- Pd<sub>3</sub>InSn<sub>2</sub> [No. 63]: DFT (r2SCAN) permittivity at 633 nm (ε1) -8.3, permittivity at 633 nm (ε2) 8.5
- BaIn<sub>2</sub>Sn<sub>6</sub> [No. 71]: DFT (r2SCAN) permittivity at 633 nm (ε1) -6.2, permittivity at 633 nm (ε2) 28
- Y<sub>8</sub>CP<sub>3</sub>S<sub>4</sub> [No. 166]: DFT (r2SCAN) permittivity at 633 nm (ε1) 4.8, permittivity at 633 nm (ε2) 1.9
- Mg<sub>4</sub>ZnGa<sub>5</sub> [No. 123]: DFT (r2SCAN) permittivity at 633 nm (ε1) -26, permittivity at 633 nm (ε2) 7.1
- SrSn<sub>8</sub> [No. 139]: DFT (r2SCAN) permittivity at 633 nm (ε1) -23, permittivity at 633 nm (ε2) 36
- Nb<sub>2</sub>Rh<sub>5</sub>Pt<sub>5</sub> [No. 12]: DFT (r2SCAN) permittivity at 633 nm (ε1) -2.3, permittivity at 633 nm (ε2) 41
- Ba4InP4 [P42/nmc]: r2SCAN+rVV10 permittivity at 633 nm (ε1) 7.2, permittivity at 633 nm (ε2) 3.2
- CaYCu<sub>10</sub> [No. 47]: DFT (r2SCAN) permittivity at 633 nm (ε1) -9.6, permittivity at 633 nm (ε2) 9.5
- Y2CoB10 [Pbam]: DFT (r2SCAN) permittivity at 633 nm (ε1) 9.2, permittivity at 633 nm (ε2) 11
- Sr<sub>2</sub>AgAu<sub>6</sub>Ge [No. 12]: DFT (r2SCAN) permittivity at 633 nm (ε1) -11, permittivity at 633 nm (ε2) 16
- Sc4PdZnAl2 [R-3m]: DFT (r2SCAN) permittivity at 633 nm (ε1) 0.41, permittivity at 633 nm (ε2) 17
- NaRhBi [P4/nmm]: DFT (r2SCAN) permittivity at 633 nm (ε1) 1.5, permittivity at 633 nm (ε2) 14
- Pd6Cu5Ag [Cmmm]: DFT (r2SCAN) permittivity at 633 nm (ε1) -9.1, permittivity at 633 nm (ε2) 16
- Mn<sub>3</sub>Fe [No. 47]: DFT (r2SCAN) permittivity at 633 nm (ε1) 1.7, permittivity at 633 nm (ε2) 23
- SrLa<sub>5</sub>Au<sub>6</sub> [No. 65]: DFT (r2SCAN) permittivity at 633 nm (ε1) -7.5, permittivity at 633 nm (ε2) 16
- Yb [No. 229]: DFT (r2SCAN) permittivity at 633 nm (ε1) -6.2, permittivity at 633 nm (ε2) 18
- Hf<sub>5</sub>Ga<sub>2</sub>Sb [No. 140]: DFT (r2SCAN) permittivity at 633 nm (ε1) 3.7, permittivity at 633 nm (ε2) 15
- Na<sub>2</sub>Sn<sub>3</sub>Te<sub>6</sub> [No. 12]: r2SCAN+rVV10 permittivity at 633 nm (ε1) 9.1, permittivity at 633 nm (ε2) 6.6
- YSc<sub>2</sub>Al<sub>2</sub> [No. 63]: DFT (r2SCAN) permittivity at 633 nm (ε1) -0.35, permittivity at 633 nm (ε2) 26
- TiIrZn2 [Pmmn]: DFT (r2SCAN) permittivity at 633 nm (ε1) -0.12, permittivity at 633 nm (ε2) 28
- YNiBi [No. 186]: DFT (r2SCAN) permittivity at 633 nm (ε1) 12, permittivity at 633 nm (ε2) 27
- HfTiV<sub>4</sub> [No. 216]: DFT (r2SCAN) permittivity at 633 nm (ε1) -0.63, permittivity at 633 nm (ε2) 34
- Ba<sub>2</sub>CuAu<sub>6</sub>Sn [No. 12]: DFT (r2SCAN) permittivity at 633 nm (ε1) -5.5, permittivity at 633 nm (ε2) 16
- La<sub>2</sub>AgAl<sub>7</sub> [No. 115]: DFT (r2SCAN) permittivity at 633 nm (ε1) -5.3, permittivity at 633 nm (ε2) 31
- AcZn2AlSi [Imm2]: DFT (r2SCAN) permittivity at 633 nm (ε1) 4.1, permittivity at 633 nm (ε2) 23
- Ce<sub>2</sub>WMoN<sub>6</sub> [No. 14]: DFT (r2SCAN) permittivity at 633 nm (ε1) 9.0, permittivity at 633 nm (ε2) 13
- Ba<sub>2</sub>GeSbAs [No. 11]: r2SCAN+rVV10 permittivity at 633 nm (ε1) 8.0, permittivity at 633 nm (ε2) 7.6
- LaCoN [P42/mmc]: DFT (r2SCAN) permittivity at 633 nm (ε1) 0.50, permittivity at 633 nm (ε2) 12
- BaZn2Sn2 [P4/nmm]: DFT (r2SCAN) permittivity at 633 nm (ε1) 7.4, permittivity at 633 nm (ε2) 23
- Ag<sub>2</sub>Zn<sub>3</sub> [No. 139]: DFT (r2SCAN) permittivity at 633 nm (ε1) -13, permittivity at 633 nm (ε2) 17
- Hf<sub>3</sub>Cu<sub>4</sub>Si<sub>2</sub> [No. 189]: DFT (r2SCAN) permittivity at 633 nm (ε1) 9.6, permittivity at 633 nm (ε2) 22
- Y<sub>2</sub>Ir<sub>4</sub>SnGe<sub>3</sub> [No. 115]: DFT (r2SCAN) permittivity at 633 nm (ε1) 1.2, permittivity at 633 nm (ε2) 19